Simulation summary

## AlCu2BS4 (I-4, tetragonal)
Boltzmann equation in r2SCAN results
share of the lattice thermal conductivity that is tunnelling between modes at 300 K by the Boltzmann equation in r2SCAN: 2.02 %
ratio of the best direction's lattice thermal conductivity to the worst's at 300 K by the Boltzmann equation in r2SCAN: 1.19
lattice thermal conductivity in its worst direction at 300 K by the Boltzmann equation in r2SCAN: 6.73 W/(m K)
mean width of the phonons, as a share of their frequency, at 300 K by the Boltzmann equation in r2SCAN: 2.00 %
mean lattice thermal conductivity in r2SCAN at 300 K: 7.2 W/(m K)